Calculated properties

1T-TiSe2 [P-3m1], dilute Cu solute
functional: r²SCAN+rVV10
remark: it replaces Ti; with a chemical potential of -3.91 eV for the replaced atom
heat of solution from its element: 0.73 eV

Zr2Fe3Si [P6_3/mmc], Ba in dilute solid solution
functional: DFT (r2SCAN)
remark: it replaces Zr; with a chemical potential of -0.58 eV for the replaced atom
heat of solution from its element: 4.07 eV